First-principles data

compound & case & method & remark & result \\
\hline
SiI2N(CH3)2(ads) → N(CH3)2(ads) + SiI2(ads) on TaSi2(10-12) with Si termination & - & r2SCAN+rVV10//rev-vdW-DF2 & not checked against measurements & ΔEr (each adsorbed species calculated separately) 0.02 eV \\
reaction Mo(acac)* → Mo(CH3C(O)CHC(CH2)O)* + H* on Mo(111) & acac: acetylacetonate & RPBE//rev-vdW-DF2 & this method puts whole depositions too far uphill & ΔEr (each adsorbed species calculated separately) -0.37 eV \\
dissociation of SiH2N(C(CH3)(NCH3))(CH3)* into Me-amd* and SiH2* on Cu(111) & Me-amd: N,N'-dimethylacetamidinate & r2SCAN+rVV10//rev-vdW-DF2 & not checked against measurements & ΔEr (each adsorbed species calculated separately) 0.43 eV \\
decomposition of surface-bound NH2N to surface-bound NHN and hydrogen adatom on Ni(111) & - & RPBE//rev-vdW-DF2 & not checked against measurements & ΔEr (each adsorbed species calculated separately) 0.21 eV \\
otherwise clean Ge(001)-(2×1) surface & reaction GeH2* → GeH* + H* (decomposition of an adsorbed fragment; the group's H moves to a surface Ge atom that is two bonds from its site) bridging the two atoms of one dimer (Ge and Ge), 2.56 nm² supercell & r2SCAN+rVV10 & not checked against measurements & reaction energy ΔE -0.12 eV \\
CH3CH(CH3)NCHCH3* → CH3CH(CH3)NCCH3* + H* on Al/Ni-terminated NiAl(110) & - & optB88-vdW//rev-vdW-DF2 & not checked against measurements & ΔEr (each adsorbed species calculated separately) -0.07 eV \\
reaction of adsorbed H2O with adsorbed O to form 2 adsorbed OH on aluminum-terminated RuAl(100) & - & r2SCAN+rVV10//rev-vdW-DF2 & not checked against measurements & ΔEr (each adsorbed species calculated separately) -1.04 eV \\
decomposition of surface-bound CH3O to surface-bound CH3 and oxygen adatom on Rh(111) & - & r2SCAN+rVV10//rev-vdW-DF2 & not checked against measurements; the slab's lower magnetic state isn't used & ΔEr (each adsorbed species calculated separately) -0.42 eV \\
the reaction Al(Me-amd)I* → AlI* + Me-amd* on Al/Co-terminated CoAl(110) & Me-amd: N,N'-dimethylacetamidinate & rev-vdW-DF2 & this method puts whole depositions too far uphill; a bond is so stretched that an adsorbate may be little more than its pieces & ΔEr (each adsorbed species calculated separately) 0.69 eV \\
methylated amorphous SiO2 (a model of SiOCH), with 2.8 Si-CH3 and 1.4 OH per nm², carrying the product of O-H* + Ru(cymene)(chd) → O-Ru(cymene)(chd·H)* & reaction Ru(cymene)(chd·H)* + H2 → RuH(cymene)* + chd·H2, 1.45 nm² cell & ωB97M-V//r2SCAN+rVV10 & not checked against measurements; one patch of a glass that a learned potential made; the slab may have a lower form & reaction energy from the separated reactants to the adsorbed products -0.09 eV; reaction energy between isolated reactants and isolated products 0.43 eV; byproduct desorption energy, E_des 0.52 eV \\
the reaction (Cp)* → cyclo[CCHCHCHCH]* + H* on Ru(0001) & - & rev-vdW-DF2 & not checked against measurements & ΔEr (each adsorbed species calculated separately) 0.32 eV \\
RhCl(PF3)2_ads + Al_ads → Rh(PF3)2_ads + AlCl_ads on (Al,Rh)-terminated RhAl(110) & - & r2SCAN+rVV10//rev-vdW-DF2 & this method puts whole depositions too far uphill & ΔEr (each adsorbed species calculated separately) -1.73 eV \\
SiCl3N(CH3)2* → N(CH3)2* + SiCl3* on the Si-terminated C49-TiSi2(021) surface (a < c < b) & - & rev-vdW-DF2 & not checked against measurements & ΔEr (each adsorbed species calculated separately) -0.79 eV \\
a-Ta2O5 slab with 4.7 surface OH per nm² & reaction SiMe2(NMe2)2 → SiMe2(NMe2)* + NMe2* (SiMe2(NMe2)2 = bis(dimethylamino)dimethylsilane), surface cell area 1.27 nm² & ωB97M-V//r2SCAN+rVV10 & not checked against measurements; one patch of a glass that a learned potential made; the slab has a lower form & reaction energy from the separated reactants to the adsorbed products -1.59 eV \\
reaction chd* → cyclo[CH2CHCHCHCHCH]* + H* on Al-terminated Al3Ti(110) & chd: 1,3-cyclohexadiene & rev-vdW-DF2 & not checked against measurements & ΔEr (each adsorbed species calculated separately) 0.13 eV \\
cyclo[C(CH3)CH2CH2CH2CH2]* → cyclo[C(CH3)CH2CH2CH2CH]* + H* on Si-terminated PtSi(011) (b < a < c) & - & rev-vdW-DF2 & not checked against measurements & ΔEr (each adsorbed species calculated separately) -0.32 eV \\
amorphous HfO2 with 6.7 OH per nm² & reaction [C6H6N]* + Ru(tmm)(CO)3 → [C6H6N]Ru(tmm)(CO)2* + CO (Ru(tmm)(CO)3 = tricarbonyl(trimethylenemethane)ruthenium) at a full inhibitor layer of aniline (bound by aniline + OH* → C6H6N* + H2O; 4.2 per nm²), less one molecule per cell,, 1.19 nm² cell & r2SCAN+rVV10 & not checked against measurements; one patch of a glass that a learned potential made & reaction energy from the separated reactants to the adsorbed products 1.25 eV; reaction energy between isolated reactants and isolated products 1.38 eV \\
NH* dissociation into H* and N* on Ir(111) with 7.8 preadsorbed NH per nm² & supercell area of 1.03 nm² & optB88-vdW//rev-vdW-DF2 & not checked against measurements & ΔEr (each adsorbed species calculated separately) -0.14 eV \\
fluorinated α-Al2O3(0001), with 15.3 F per nm² & ligand transfer F* + SiCl3(CH3) → Cl* + SiFCl2(CH3), which hands Cl to a top Al atom (originally bonded to 3 O and 3 F), 1.37 nm² cell & rev-vdW-DF2//r2SCAN+rVV10 & not checked against measurements; a surface atom is also pulled from its site; the product has a lower form & ΔE (separated reactants → separated products) 2.04 eV; reaction energy of the product desorption step 0.51 eV \\
CH3O* dissociation to CH3* and O* on NiSi(010) with mixed Ni/Si termination (indexed with b < a < c) & - & optB88-vdW//rev-vdW-DF2 & not checked against measurements & ΔEr (each adsorbed species calculated separately) -1.32 eV \\
elementary step ScCl3* + H* → ScCl2* + HCl* on Al/Sc-terminated Al3Sc(111) & - & optB88-vdW//rev-vdW-DF2 & this method puts whole depositions too far uphill & ΔEr (each adsorbed species calculated separately) 2.55 eV \\
bare Co(0001) & reaction [C5H14NSi]* + MoO2Cl2 → Cl* + [C5H14NSi]MoO2Cl* at a full inhibitor layer of (dimethylamino)trimethylsilane (bound by SiMe3(NMe2) → SiC5H14N* + ½ H2; 2.0 per nm²), less one molecule per cell,, 1.47 nm² cell & optB88-vdW//r2SCAN+rVV10 & not checked against measurements; other bonds change too & reaction energy from the separated reactants to the adsorbed products -2.57 eV \\
W(110) with 3.5×10¹⁴ Cl/cm² on its terrace & etch step *WO2Cl + *Cl → WO2Cl2(g) (the W is an adatom, and takes Cl from the terrace), 1.13 nm² supercell & r2SCAN+rVV10 & not checked against measurements & ΔE_rxn (to separated products) 5.21 eV; ΔE to the adsorbed final state, prior to desorption 0.42 eV; reaction energy of the product desorption step 4.79 eV \\
amorphous WO3 with 4.1 OH per nm² (a model of tungsten's native oxide) & reaction O-H* + RuO4 → O* and (RuO4·H)*, 1.46 nm² cell & rev-vdW-DF2//r2SCAN+rVV10 & not checked against measurements; one patch of a glass that a learned potential made & reaction energy from the separated reactants to the adsorbed products 0.58 eV \\
F/Si(100)-(2×1) with F-Si-Si-F dimers & etch step (*Si)2(*SiF)SiF + HF(g) → (*Si)(*SiF)SiF2 + *SiH (HF breaking the Si-Si back bond; doped with As; As in place of a subsurface Si, two bonds from the site), cell area 1.18 nm² & RPBE//r2SCAN+rVV10 & not checked against measurements; a state is metallic, and so sensitive to the k-mesh; for very heavy doping, and the dopant's effect is uncertain by about 0.1 eV & E_rxn (product minus isolated reactants) -0.21 eV \\
RhH(PF3)2 dissociation into RhH(PF3) and PF3 on the Si-terminated (011) surface of MnP-type RhSi (lattice axes b < a < c) & - & optB88-vdW//rev-vdW-DF2 & this method puts whole depositions too far uphill & ΔEr (each adsorbed species calculated separately) 0.28 eV \\
Si(001)-2×1 with H background coverage around the reaction site and one Ge atom just beneath that site & reaction Cl* + H* → HCl(g) (recombinative desorption) at neighbouring atoms of two dimers in one row (Si-Cl and Si-H), 2.36 nm² supercell & HSE06-D3(BJ)//r2SCAN+rVV10 with a CCSD(T) cluster correction & not checked against measurements & energy change of reaction up to the adsorbed products 3.20 eV \\
the reaction Al(CH3)2ClF* + TaF4* → Ta(CH3)F4* + Al(CH3)ClF* on Al-terminated Al3Ta(110) & - & r2SCAN+rVV10//rev-vdW-DF2 & this method puts whole depositions too far uphill & ΔEr (each adsorbed species calculated separately) -0.30 eV \\
the reaction SiH2OCH3* → SiHOCH3* + H* on Si-terminated ZrSi2(021) (axes c < a < b) & - & r2SCAN+rVV10//rev-vdW-DF2 & not checked against measurements & ΔEr (each adsorbed species calculated separately) -0.17 eV \\
amorphous Si3N4 with 4.3 NH2 and 4.3 NH per nm² & reaction [C2H3O2]* + MoO2Br2 → Br* + [C2H3O2]MoO2Br at a full inhibitor layer of acetic acid (bound by AcOH + NH2* → C2H3O2* + NH3; 4.3 per nm²), less one molecule per cell,, 1.16 nm² cell & HSE06-D3(BJ)//r2SCAN+rVV10 & not checked against measurements; its edge-sharing tetrahedra may be unusually reactive; one patch of a glass that a learned potential made; the slab has a lower form & reaction energy between isolated reactants and isolated products 0.38 eV \\
the reaction Mo(N(CH3)2)2* → Mo(N(CH3)2)* + N(CH3)2* on Mo/N-terminated β-Mo2N(001) & - & optB88-vdW//rev-vdW-DF2 & this method puts whole depositions too far uphill & ΔEr (each adsorbed species calculated separately) 0.96 eV \\
borosilicate glass with a 4:15 molar ratio of boron to silicon (model composition Si30B8O72) & reaction Si-O + H2O → Si-OH + H-O of one molecule with one Si-O bond, representative scissile bond of 1.62 Å, attacked Si center 4-fold coordinated by O, departing O 2-fold by Si with a bond angle of 136° & PBE0-D3(BJ) on r2SCAN+rVV10 geometries & the same calculation in r2SCAN+rVV10 missed its lab check on reaction energies; the glass is a bond-switching model & energy change on reaction, starting from the free gas and the gas-free glass (negative when favoured) 0.36 eV \\